tetragonal ordered HfGe0.5Si0.5O4 (I-4), Nb dopant on a Hf site (Nb_Hf) (site 1 of 2), 1 in 4 by revPBE -> maximum spin magnetic moment on a single atom 0.796 μB
vacancy-ordered double perovskite Rb2ZrCl6 by r2SCAN -> a 10.22 Å, calculated density 2.958 g/cm3, mean nearest-neighbour distance 2.726 Å, average bond length from Rb to its 12 closest atoms 3.613 Å [experimental value: a = 10.18 Å (K2PtCl6 type), density 2.94 g/cm³ (298 K)]
AlCu, slab cut parallel to the (11-20) plane, about 8 Å thick by vdW-DF-cx -> E_vac − E_F 4.28 eV
orthorhombic ordered W0.5Mo0.5N (100) surface (Imm2), 7.2 Å film by r2SCAN (remark: doubtful: it includes the strain energy of another functional's geometry) -> surface energy σ 2.06 J/m²
monoclinic ordered In0.5Ga0.5P0.25Sb0.75 (Cm) by r2SCAN -> a 14.48 Å, b-axis lattice constant 4.370 Å, cell parameter along the c axis 7.564 Å, calculated density 5.390 g/cm3, mean nearest-neighbour distance 2.562 Å, average bond length from P to its 4 closest atoms 2.551 Å
tetragonal BaPbCaWO6 (I-4) by vdW-DF2 -> volume per atom 15.7 Å^3/atom
trigonal ordered Hf0.5Zr0.5Se2 (P-3m1), neutral Zr vacancy defect (Vac_Zr), 24-atom cell by LDA (remark: doubtful) -> total magnetic moment per cell 0.002 μB, maximum spin magnetic moment on a single atom 0.000 μB
L21 VFe2Sn, neutral Sn on the Fe site (Sn_Fe), 32-atom cell by r2SCAN (remark: not the ground state; doubtful) -> electronic density of states near the Fermi level (within about 0.4 eV) 0.744 states/eV per atom, degree of spin polarisation around E_F -30.77 %, total magnetic moment per cell 20.06 μB, maximum spin magnetic moment on a single atom 2.005 μB